formula	symmetry	case	method	result
PbZr₂AsTe₂	P4̄m2	-	r2SCAN+D3(BJ)	average DOS within approximately ±0.2 eV of the Fermi level 0.353 states/eV per atom
WScF₆	Fm3̄m	-	LDA	average DOS within approximately ±0.2 eV of the Fermi level 1.286 states/eV per atom
Cd₂B	P3̄m1	on the lattice of Mg2B	PBEsol+D3	average DOS within approximately ±0.2 eV of the Fermi level 0.317 states/eV per atom
La₃Sb₂Te	P3̄m1	-	HSE12	average DOS within approximately ±0.2 eV of the Fermi level 0.286 states/eV per atom
infinite-layer CuCaO₂	-	-0.8% biaxial strain in the (110) plane	WC	average DOS within approximately ±0.2 eV of the Fermi level 0.176 states/eV per atom; mean carrier speed at the Fermi energy 6.675 10⁵ m/s; energy difference ΔE with respect to the unstrained lattice 1.320 meV atom⁻¹; average in-plane stress (tensile positive) -2.338 GPa
Al₃NiIrRu	P3m1	on the lattice of RuCoNiAl3	HSE12s	average DOS within approximately ±0.2 eV of the Fermi level 0.301 states/eV per atom
Ru₅Ta	P6̄2m	-	r²SCAN	average DOS within approximately ±0.2 eV of the Fermi level 1.014 states/eV per atom
L10 PtV	-	-1% biaxial strain in the (001) plane	WC	average DOS within approximately ±0.2 eV of the Fermi level 0.678 states/eV per atom; mean carrier speed at the Fermi energy 4.743 10⁵ m/s; energy difference ΔE with respect to the unstrained lattice 4.745 meV atom⁻¹; average in-plane stress (tensile positive) -5.734 GPa
In₃Pd₂Cu	P4/mmm	-	PBEsol	average DOS within approximately ±0.2 eV of the Fermi level 0.330 states/eV per atom; orientationally averaged unscreened plasma frequency 6.511 eV; bare in-plane plasma frequency ωp,ab 6.982 eV; Drude plasma frequency for light polarized along c 5.446 eV; directionally averaged resistivity–mean free path product 11.61 10⁻¹⁶ Ω m²; in-plane ρ0 × λ (⊥ c) 10.46 10⁻¹⁶ Ω m²
In3GaN2As2	Cmm2	-	LDA	average DOS within approximately ±0.2 eV of the Fermi level 0.187 states/eV per atom
GaZr₂N	P6₃/mmc	-	SCAN+rVV10	average DOS within approximately ±0.2 eV of the Fermi level 0.316 states/eV per atom
Nb₂ZrCN₂	Imm2	-	SOGGA	average DOS within approximately ±0.2 eV of the Fermi level 0.326 states/eV per atom